* Ti2Nb2CN3 (Imm2): PBEsol average DOS within approximately ±0.2 eV of the Fermi level 0.394 states/eV per atom, polycrystalline shear modulus in the Voigt-Reuss-Hill approximation 189.8 GPa, polycrystalline Young's modulus (Hill) 473.1 GPa, νH 0.246, longitudinal acoustic velocity (polycrystalline average) 9.028 km/s, S-wave velocity of the polycrystalline material 5.239 km/s
* Na2CaSnSTe3 (Cm): r2SCAN softest optical mode frequency at q = 0 (negative if unstable) 32.26 1/cm
* Ba1 I1 Pb1 (R-3m, no. 166): rev-vdW-DF2 formation energy -1.29 eV/atom
* Hf1 Pt1 Si1 (Imm2, no. 44): PET-OMAD-S (machine-learned potential) (remark: without LO-TO splitting) ω_max(Γ) 404 1/cm
* Cu1 F2 K1 (R-3m, no. 166): r2SCAN volume per atom 20.3 Å3/atom
* Al1 Mn1 (Pm-3m, no. 221), (110)-plane biaxial strain: -1.6%: PBEsol (remark: without LO-TO splitting) ω_max(Γ) 380 1/cm
* ordered Cs1.5Rb0.5LiP (Pm, no. 6), -1.5% strain applied along the [100] axis: r2SCAN static relative permittivity 13.9
* Ge2 Sn1 (P-3m1, no. 164), (0001)-plane biaxial strain: -0.5%: r2SCAN+SOC average DOS within approximately ±0.2 eV of the Fermi level 0.029 states/eV per atom, strain energy Es 0.591 meV/atom, mean in-plane normal stress in the tension-positive convention -0.705 GPa